DFT results

## Ta2La5O12 in C2/m, #12
PBE0 results
formation energy: -3.4 eV per atom

## Ac10N9H in P4/m, #83
r²SCAN+rVV10 results
calculated band gap: 0.0 eV

## GaSbTe2 in Pnma, #62
r²SCAN+rVV10 results
bulk modulus: 20 GPa

## CuAlSn2P4 in Pmn21
r²SCAN+rVV10 results
formation energy: -0.3 eV per atom

## KVO3 in P4mm, (101) surface
r²SCAN+rVV10 results
surface energy: 0.6 J/m²

## Li2MgGeSe4 in I-42m, (001) surface
r²SCAN+rVV10 results
surface energy: 0.5 J/m²

## Co21La5B3 in Cm, #8
r²SCAN results
formation energy: 0.0 eV per atom

## CsRh4GeSiAs in Pmmm
GGA-PBEsol results
shear modulus: 35 GPa
Young's modulus: 89 GPa

## TaHf2LiN4 in P4/mmm, #123
r²SCAN results
bulk modulus: 278 GPa

## Ca2Ge3O8 in C2/m, #12
HSE06 results
calculated least direct gap: 5.38 eV

## Cs2Ni5Co2O14As2 in P-1, #2
r²SCAN+U+rVV10 results
remark: the magnetic order is undecided
magnetic moment: 0.2 μB per atom

## SnLa2Sb2Se3 in P4/nmm, #129
GGA-PBEsol results
volume: 27 Å³ per atom

## BePdNi in P4/nmm, #129
r²SCAN+rVV10 results
formation energy: -0.3 eV per atom

## Al3Ca in Pm-3m, #221
r²SCAN results
spin polarisation of the current, negative for the minority spin: 0.00 %
lowest plasma frequency of any direction: 6.18 eV
highest plasma frequency of any direction: 6.18 eV
resistivity times mean free path: 13.3 10⁻¹⁶ Ω m²
resistivity times mean free path, along the best axis: 13.3 10⁻¹⁶ Ω m²
resistivity times mean free path, along the worst axis: 13.3 10⁻¹⁶ Ω m²

## Gd10Lu3Sc3O24 in P-1
r²SCAN results
density: 7.43 g/cm³
energy above competing phases: 12 meV/atom
cohesive energy: 7.10 eV/atom

## orthorhombic SnPd
r²SCAN results
calculated band gap: 0.0 eV
experiment: band gap 0 eV (B31, a metal, no gap)

## KCa2YTe4 in Cmmm
r²SCAN+rVV10 results
volume: 33 Å³ per atom

## Bi4Sr3Sb2O18 in P321, #150
r²SCAN+rVV10 results
shear modulus: 42 GPa
Young's modulus: 110 GPa

## Ba3FeW2O12 in C2/c
r²SCAN results
shear modulus: 24 GPa
Young's modulus: 64 GPa

## ThRu2P2 in Pnma, elements: metals
r²SCAN results
remark: another defect is cheaper
energy of the cheapest swap of two unlike atoms: 6.78 eV

## Mg3Cu2 in P4132
r²SCAN results
formation energy: 0.0 eV per atom

## Sc2YGe6SbTe12 (001) in C2/m, #12
r²SCAN+rVV10 results
remark: may be polar
surface energy: 0.5 J/m²

## RbV4O10 in P21/m
r²SCAN results
volume: 17 Å³ per atom

## FeBi3O7 in P21, #4
r²SCAN+U+rVV10 results
largest atomic moment: 3.90 μB
magnetisation: 0.00 T
lead of parallel spins over the best other order: -37 meV per magnetic atom